Simulation summary

r2SCAN meta-GGA predicts that LaPd4Si2 (P42/mnm) has a quadrupole coupling size (Pd) of 65.1 MHz, a highest NQR line (Pd) of 17.4 MHz, a field gradient Vzz (Si) of -0.28 ×10²¹ V/m² and a field gradient's asymmetry (Si) of 0.70.
r2SCAN+rVV10 predicts that Ba$_2$BiScS$_5$ (Cmc2$_1$) has a quadrupole coupling size (Sc) of 13.2 MHz and a highest NQR line (Sc) of 2.53 MHz.
r2SCAN meta-GGA predicts that La$_2$Mn$_2$Co$_{15}$ (R$\bar{3}$m) has a quadrupole coupling size (Mn) of 38.5 MHz and a highest NQR line (Mn) of 11.5 MHz.
r2SCAN meta-GGA predicts that CaZr$_2$Pt$_2$ (I4/mmm) has a quadrupole coupling size (Zr) of 36.9 MHz and a highest NQR line (Zr) of 11.1 MHz.
r2SCAN meta-GGA predicts that Na$_4$Al$_3$Ge$_3$O$_{12}$Br sodalite has a quadrupole coupling size (Al) of 0.151 MHz, a highest NQR line (Al) of 0.045 MHz, a field gradient Vzz (Ge) of 0.43 ×10²¹ V/m², a field gradient's asymmetry (Ge) of 0.00, a quadrupole coupling size (Ge) of 2.03 MHz and a highest NQR line (Ge) of 0.338 MHz.
r2SCAN meta-GGA gives LaNiCuGaSn (P4/nmm) a quadrupole coupling size (Ni) of 5.48 MHz, a highest NQR line (Ni) of 2.74 MHz, a field gradient Vzz (Cu) of -1.22 ×10²¹ V/m², a field gradient's asymmetry (Cu) of 0.00, a quadrupole coupling size (Cu) of 6.50 MHz and a highest NQR line (Cu) of 3.25 MHz.
r2SCAN meta-GGA gives CaIrZnGa (C2/m) a quadrupole coupling size (Zn) of 25.8 MHz, a highest NQR line (Zn) of 7.42 MHz, a field gradient Vzz (Ga) of -4.88 ×10²¹ V/m², a field gradient's asymmetry (Ga) of 0.58, a quadrupole coupling size (Ga) of 20.2 MHz and a highest NQR line (Ga) of 10.6 MHz.
r2SCAN meta-GGA predicts that Mg$_2$Pt$_5$Sb (Pbam) has a quadrupole coupling size (Sb) of 102 MHz and a highest NQR line (Sb) of 30.3 MHz.
r2SCAN+rVV10 predicts that CaYbAsBr (R3m) has a quadrupole coupling size (As) of 28.8 MHz, a highest NQR line (As) of 14.4 MHz, a field gradient Vzz (Br) of -3.54 ×10²¹ V/m², a field gradient's asymmetry (Br) of 0.00, a quadrupole coupling size (Br) of 26.4 MHz and a highest NQR line (Br) of 13.2 MHz.
r2SCAN+rVV10 gives TlPbCuBr$_4$ (P2$_1$/m) a quadrupole coupling size (Cu) of 6.14 MHz and a highest NQR line (Cu) of 3.29 MHz.
r2SCAN meta-GGA gives Sc2PdCuIn4 (Amm2) a quadrupole coupling size (Cu) of 11.0 MHz and a highest NQR line (Cu) of 5.57 MHz.
r2SCAN meta-GGA gives ZrTiRu (Imma) a quadrupole coupling size (Ti) of 20.0 MHz, a highest NQR line (Ti) of 4.23 MHz, a field gradient Vzz (Ru) of -10.0 ×10²¹ V/m², a field gradient's asymmetry (Ru) of 0.20, a quadrupole coupling size (Ru) of 112 MHz and a highest NQR line (Ru) of 33.2 MHz.